Computed values

compound, symmetry, case, theory, result
CuPt-ordered In₂AsSb (112̄0), "R3m, rhombohedral", 6.7 Å thick, DFT (PBEsol), electron affinity 4.54 eV
Ta3NbC2, P2/m, -, DFT (PBEsol), heat of formation -0.63 eV/atom